Simulation summary

amorphous mixed oxide of indium, gallium and zinc in the atomic proportions 1:2:1, Ga atom (bonded to 4 O; 3.52 Å from the defect) at an O vacancy holding one H (charge +1; as H on metal; the missing O was bonded to 1 In, 1 Ga and 1 Zn; nearest metals Ga at 1.7 Å, Zn at 1.9 Å, In at 2.9 Å, Zn at 3.5 Å and Ga at 3.5 Å)
functional: DFT (r2SCAN)
remark: such values missed their lab check; a learned potential made the glass; includes a lasting rearrangement of the glass
⁷¹Ga quadrupolar coupling constant C_Q: 7.9 MHz
quadrupolar asymmetry parameter η$_Q$: 0.76